Computed values

When P21/c ZrO2 with 6.25% of the cations replaced by Li, charge-balanced by O vacancies at 4.69% site concentration (stress-free, Zr30Li2O61 SQS supercell, one configuration) is calculated with r²SCAN+rVV10, the effective CN of Li is 4.8, the mean bond length at Li sites is 2.092 angstrom, the effective CN of Zr is 6.5, the mean bond length at Zr sites is 2.130 angstrom, the effective CN of O is 3.4 and the mean bond length at O sites is 2.131 angstrom.